DFT-r2SCAN predicts that F_O-doped MgZnO2 (Pmc21) at 3.12% site fraction, 1.3×10²¹ F/cm³ (ordered alloy, periodic array of neutral dopants, site beside 2 Mg and 2 Zn, at the undoped r2SCAN lattice, site symmetry m, no spin-orbit coupling) (remark: the same calculation in HSE06 missed its lab check; another form is close in energy, and other methods may prefer it) has an increase in the optical gap ΔE_g,opt (undoped host, rigid bands, equal electron density) of 1.109 eV, an optical mass m_opt of the unperturbed host bands filled to the same electron concentration of 0.506 mₑ and an unscreened plasma energy E_p for an equal density of conduction electrons in the frozen band structure of the undoped crystal of 1.90 eV. DFT-r2SCAN predicts that a boron–arsenic defect pair (B_Ga–As_N) in GaN (charge 0, Cs symmetry, local vibrational mode: the 4th highest of 5, in a phonon gap) (remark: its lab check passed, but had no case like this) has an isotopic shift Δν in the harmonic approximation (¹⁰B relative to ¹¹B at the B atom of the defect) of 4.6 cm⁻¹. HSE06-D3(BJ)//r2SCAN+rVV10 with a ωB97M-V cluster correction predicts that the reaction O-Ga(NMe2)2* + NH3 → O-Ga(NH2)(NMe2)* + HNMe2 (co-reactant's ligand exchange; following O-H* + Ga(NMe2)3 → O-Ga(NMe2)2* + HNMe2; the grafted Ga is bonded to one O and one OH of the surface) on (101) surface of α-cristobalite SiO2 with 4.9 Q³ silanols per nm² (simulation box cross-sectional area: 1.63 nm2) (remark: r2SCAN+rVV10 missed its lab check on barriers; a barrierless path may exist; a higher saddle may lie on the way; the path ends above the lowest product, and the step's own rise may be far lower; the saddle covers only a later part of the step) has an overall energy barrier including desorption (largest rise from any state to a subsequent one) of 1.42 eV. DFT-r2SCAN predicts that InGaZnO4 (R3m) with Y on 6.25% of the Zn sites (7.7×10²⁰ cm⁻³) (crystal with Ga and Zn in separate layers, periodic array of neutral dopants, at the undoped r2SCAN lattice, no spin-orbit coupling) (remark: not checked against measurements) has a root-mean-square matrix element for electron scattering by dopants, multiplied by the cell volume, at wavevector transfer 0.60 Å⁻¹ and 1.09 eV from the band edge of 9 eV Å³. RPBE on rescaled rev-vdW-DF2 geometries gives Sc in place of one Si atom 2.5 Å below the Si-terminated tetragonal MoSi2(112) surface (remark: the same calculation in rev-vdW-DF2 missed its lab check on pure metals) a substitutional formation energy E_form (Sc supplied by solid scandium, Si removed to solid silicon) of 0.83 eV and an energy of segregation from the corresponding site 4.4 Å deep to this site (negative if favorable) of -0.16 eV. PBEsol ΔSCF on r2SCAN+rVV10 geometries gives an F atom (in C4F5; bonded to C; F-C 1.31 Å; one of 4 alike) of reacted hexafluorobutadiene (split into C4F5 (on Si) and F (on Si)) on silicon (100) surface in the 2×1 reconstruction with one fluorine atom bonded to each dimer atom (areal coverage of 0.85 per square nanometer) (remark: its lab check passed, but had no case like this; other products may be lower) a F 1s core-level binding energy (CLBE, from the surface's pre-adsorption vacuum level, aligned to one measured peak) of 693.86 eV. PBEsol + Kubo-Greenwood predicts that randomly distributed substitutional Sn on Ru sites in Ru (No. 194) (3.1 defects per 100 lattice sites, static lattice, directionally averaged) has an electrical resistivity in the T → 0 limit of 24.7 micro-ohm cm and a residual electrical resistivity normalized by defect concentration of 7.9 μΩ cm per % of sites. DFT-HSE06 gives Ba on Hf's site next to a vacancy of O in monoclinic HfO2 (P21/c) (in its lowest form at each charge) (remark: the supercell may bias an open shell's anisotropy; not checked against measurements) a ∂E^f/∂ε_biax, (001) plane, tensile ε > 0, q = -1, E_F = VBM of -275 meV/% and a strain derivative of the defect formation energy under uniaxial tension along [100], charge state -1, Fermi level at the VBM of -81 meV/%. HISS gives N on O's site with added H near the interface of amorphous Al2O3 on amorphous InGaZnO4 (0.6 Å into the amorphous InGaZnO4 from interface 2) (remark: one site in one model; a metastable level in HSE06; the glass itself may hold the carrier; the passivant doesn't stay bonded at the defect; includes a wider rearrangement of the stack; an unsure charge correction; the same calculation in HSE06 missed its lab check) a Fermi level above the amorphous InGaZnO4 VBM at which charge states +4 and +3 have equal formation energy of 2.83 eV. optB88-vdW//rev-vdW-DF2 predicts that the reaction Ir(C2H4)2(acac)* + O* → Ir(CH3C(O)CC(CH3)O)(C2H4)2* + OH* on Ir(211) precovered with 7.7 O per nm² (1.82 nm² cell, acac: acetylacetonate) (remark: the same calculation in rev-vdW-DF2 missed its lab check on clean surfaces' barriers; the barrier may be too high, as the path starts above the reactants' lowest state; the clean surface's cell may differ in width; it binds differently on the clean surface) has a TS energy shift, covered minus clean surface, gas-referenced of 3.08 eV. r2SCAN ΔSCF predicts that an O atom (neighbours Ga at 1.92 Å (which has 4 O), Zn at 2.16 Å (4 O), In at 2.16 Å (6 O), In at 2.23 Å (5 O); 1.53 Å from the defect) at an O vacancy (charge +2; the missing O was bonded to 1 In and 2 Ga; nearest metals Ga at 2.0 Å, In at 2.1 Å, In at 2.8 Å, Ga at 3.0 Å and Ga at 3.1 Å) in amorphous InGaZnO4 generated with a cooling rate of 270 K/ps (remark: not checked against measurements; a learned potential made the glass; without the cell's charged background, about 0.2 eV higher per unit of positive charge) has a ΔE_B(O 1s) with respect to the pristine-film O average of 1.13 eV. DFT-r2SCAN predicts that Ru substituting for W at the coincidence interface of tetragonal WSi2(110) with N-terminated TiN(111) (most stable site, one solute atom per 0.71 nm², matched at 4:9 surface cells, rotated by 0.2°, TiN strained by 1.2% and 0.4%) (remark: an idealized interface, with no sites tried inside the TiN) has a shortest Ru-Si distance from the solute of 2.31 Å, a shortest Ru-W distance from the solute of 3.03 Å, a Q_Bader(Ru solute) of -1.07 e, a Hirshfeld magnetic moment of the Ru solute of 0.00 μB and a Voronoi atomic volume of segregated Ru of 13.0 Å^3. r2SCAN+rVV10 predicts that a surface Si atom (bonded to O and 2 Si, and to I of the adsorbate; 1.6 Å below the adsorbate-free surface's top heavy atom) beside reacted SiH2I2 (split into H2ISi (on Ge) and I (on Si)) on Si0.5Ge0.5(100), with OH on each dimer's Si and H on its Ge, on alternate sides of the row (coverage 0.82 per nm²) (remark: one random arrangement of the alloy; other products may be lower) has an internuclear distance of the silicon-oxygen bond of 1.65 Å, a shortest Si-Si bond distance of 2.33 Å, a longest Si-Si bond distance of 2.37 Å and a r(Si_surf–I_ads) of 2.49 Å. DFT-PBEsol predicts that polar orthorhombic HfO2 (space group Pca2_1) with 6.25% of the cations replaced by Sr and 6.25% by W (zero stress, single Hf28Sr2W2O64 SQS, homogeneous polarization switching via Pbcm, O ions crossing the cation planes) (remark: the same calculation in r2SCAN+rVV10 missed its lab check; real films switch at far lower fields) has an intrinsic E_c from the steepest slope of the path (forward) of 18.4 MV/cm and an intrinsic switching field from the maximum slope of the energy path, backward of 17.9 MV/cm. harmonic transition-state theory on rev-vdW-DF2 gives the reaction HCHO* → CH2* + O* on Mo(110) precovered with 8.9 Cl per nm² (1.12 nm² cell) (remark: this method missed its lab check on clean surfaces' barriers; the layer rearranges into a higher form than its reference, and a lower one may exist) a log10 k_fwd (s⁻¹) at 200 °C of 7.9, a log10 k_fwd (s⁻¹) at 300 °C of 8.8, a log10 k_fwd (s⁻¹) at 400 °C of 9.5 and a log10 of the reverse reaction rate per site in s⁻¹ at unit coverages and 300 °C of -4.3. PBEsol on HSE06 geometries predicts that a fluorine–aluminum defect pair (F_O–Al_Si) in HfO4Si (No. 141) (charge +1, spin 1/2, about C1 symmetry, nucleus: O with 1 Al at 1.79 Å and 2 Hf at 2.20 to 2.36 Å, with the most spin) has an isotropic ¹⁷O hyperfine constant A_iso of -16.0 MHz, a ¹⁷O anisotropic hfi parameter (A∥ − a)/2 of -63.5 MHz, a ¹⁷O quadrupolar coupling constant C_Q of -5.92 MHz and an atomic spin population (Voronoi partitioning) of 0.437 electrons. r2SCAN+rVV10 gives a surface N atom (bonded to 2 Si, and to O of the adsorbate; 2.5 Å below the adsorbate-free surface's top heavy atom) beside adsorbed atomic O on β-Si3N4(10-10) termination carrying 4.5 NH2 + 4.5 NH per nm² (areal coverage of 0.76 per square nanometer) (remark: at best metastable, as a reacted form is lower; a bond of the surface opens) an internuclear distance of the nitrogen-silicon bond of 1.74 Å and a r(N_surf–O_ads) of 1.49 Å. DFT-HSE06 gives Hf on Al's site next to Li on Al's site in wurtzite AlN (P63mc) (charge 0, spin 1/2, about C1 symmetry, nucleus: N with 4 Al at 1.88 to 1.90 Å, 2.91 Å from the atom with the most spin) (remark: the sign means little, as η is near 1) a ¹⁴N nuclear quadrupole coupling constant of 0.11 MHz and a η_Q of 0.97. PBEsol ΔSCF on r2SCAN geometries gives Y on Ge's site next to Y on Ge's site in α-quartz GeO2 (P3121) (charge 0, atom: Y with 7 O at 2.10 to 3.02 Å, part of the defect) (remark: such values missed their lab check, which had only other elements) a ΔE_B(Y 3d) relative to Y_Ge (q = -1) of 1.91 eV. LDA + Kubo-Greenwood on PBEsol geometries gives amorphous Rh35Ta65 (a-Rh35Ta65) (generated by the melt-quench method, ionic motion neglected) (remark: the same calculation in r2SCAN missed its lab check on glasses; a learned potential made the glass) a resistivity at 0 K of 130 micro-ohm cm. DFT-r2SCAN predicts that a titanium–calcium defect pair (Ti_Zr–Ca_Zr) in baddeleyite (O2Zr) (lowest-energy structure taken separately for each charge) (remark: the pair may not be bound; not checked against measurements) has a triple acceptor level (−2/−3) above E_v of 3.88 eV, a pressure coefficient of the energy separation from the VBM up to the (-2/-3) level of 20 meV/GPa and a pressure coefficient of E_C − ε(-2/-3) of -20 meV/GPa. dielectric-dependent r2SCAN hybrid on r2SCAN geometries predicts that the P vacancy at the P core of the perfect 60° dislocation in InP (F-43m) (Burgers vector 1/2⟨110⟩, line along ⟨110⟩, glide plane (111), core structure: glide set, with a 5/7 ring and a single period, one defect per 16.7 Å of line) (remark: the same calculation in r2SCAN missed its lab check in Si; includes the potential of a charged line, which depends on the cell) has a dislocation binding energy of the defect with charge +1, positive if attractive of 2.19 eV. rev-vdW-DF2 gives a bilayer of GaSe-type Ga2SSe (S-Ga-Ga-Se from the bottom) on GaSe in AbbA BaaB stacking (sites lettered from the bottom, anions in capitals, strained to a common lattice) (remark: not checked against measurements) an E_v vs. top-surface vacuum level of -5.608 eV and a CBM energy referenced to the top-surface vacuum level of -4.199 eV. HISS predicts that chlorine incorporated in place of oxygen in an amorphous In-Zn-O network (In-to-Zn ratio of 5 to 1) (remark: a learned potential made the glass; not checked against measurements; a lower hop is often missed; one hop doesn't show how mobile it is) has a σ over sites of the minimum single-hop migration barrier, Cl at q = +1 of 0.83 eV. LAK on r2SCAN geometries gives an O atom (bonded to 1 In, 1 Ga and 1 Zn; 3.07 Å from the defect) at an O vacancy (charge +2; the missing O was bonded to 2 Ga and 2 Zn; nearest metals Ga at 2.1 Å, Zn at 2.2 Å, Zn at 2.4 Å, Ga at 2.4 Å and Zn at 3.2 Å) in amorphous InGaZnO_x (In/Ga/Zn molar ratio 2/1/3) (remark: such values missed their lab check; a learned potential made the glass) an electric quadrupole coupling constant C_Q of the O-17 nucleus of 5.38 MHz. DFT-r2SCAN gives an In atom (bonded to 5 O; 2.97 Å from the defect) at interstitial H (charge -1; as a hydroxyl; nearest metals Zn at 2.4 Å, Zn at 2.7 Å, Zn at 2.7 Å, In at 2.8 Å and In at 2.9 Å) in a-InZnO (In:Zn = 2:1) (remark: not checked against measurements; a learned potential made the glass; it may ionize in a larger cell; metals trap two of the electrons, and in HSE06 such forms are almost never as stable as charge +1; includes a lasting rearrangement of the glass; without the cell's charged background, about 0.2 eV higher per unit of positive charge; with the core hole its sign may differ) an initial-state ΔBE(In 1s) vs. the In mean in the defect-free film of 0.29 eV and an initial-state In 1s core-level shift (CLS) from the same atom's binding energy in the pristine structure of 0.01 eV. rev-vdW-DF2 predicts that the reaction W(cyclo[CCHCHCHCHCH])* → W* + cyclo[CCHCHCHCHCH]* on Si-terminated tetragonal WSi2(112) precovered with 14.5 Si per nm² (slab area 1.24 × 10⁻¹⁴ cm² per cell) (remark: this method missed its lab check on clean surfaces' barriers; the search may have missed a lower arrangement of the layer; the clean surface's value is doubtful) has a TS energy shift, covered minus clean surface, gas-referenced of -0.08 eV. DFT-HSE06 predicts that C on Al's site in alpha-Al2O3 (R-3c) (charge -1) has an interatomic distance r(C–O) to the 4th closest O atom of 2.23 Å, a bond-stretching force constant k between C and its 4th closest O atom of 0.9 eV/Å², an interatomic distance r(C–O) to the 5th closest O atom of 2.34 Å, a bond-stretching force constant k between C and its 5th closest O atom of 0.9 eV/Å², an interatomic distance r(C–O) to the 6th closest O atom of 2.61 Å and a bond-stretching force constant k between C and its 6th closest O atom of 1.2 eV/Å². ωB97X-D3(BJ) gives the precursor complex in the gas-phase ligand metathesis of Al(CH3)2Cl with SiH(CH3)3 giving AlH(CH3)Cl and Si(CH3)4 (S = 0) a Si-C bond distance (bond that forms during the reaction) of 3.89 Å and a Mayer bond order of the Si–C bond formed in the reaction of 0.00. rev-vdW-DF2 gives Rh(C2H4)(acac)* on Rh(100) (acac: acetylacetonate) a r_max(C–O), adsorbate-internal bonds of 1.36 Å. ωB97M-V/SMD//B3LYP-D4 with no outer waters gives the aqueous conversion of [In(C5H7O2)2(H2O)2]⁺ (octahedral, singlet, ligand bound by 4 carbonyl O) to [In(C5H7O2)2(H2O)3]⁺ (capped trigonal prismatic, singlet, ligand bound by 4 carbonyl O) (balanced by liquid water; ligand, in any protonation state: acetylacetonate) (remark: not checked against measurements) a standard ΔG at 25 °C of 17.5 kJ/mol. LAK on r2SCAN geometries predicts that an In atom (bonded to 5 O; 3.35 Å from the defect) at an O vacancy holding one H (charge -1; as H on metal; the missing O was bonded to 5 Zn; nearest metals Zn at 1.8 Å, Zn at 1.9 Å, Zn at 2.1 Å, Zn at 2.2 Å and Zn at 2.3 Å) in amorphous In-Zn oxide (In:Zn = 1:2) (remark: such values missed their lab check, which had only other elements; a learned potential made the glass; it may ionize in a larger cell; metals trap two of the electrons, and in HSE06 such forms are almost never as stable as charge +1) has a nuclear quadrupole interaction constant C_Q(¹¹⁵In) of -158 MHz.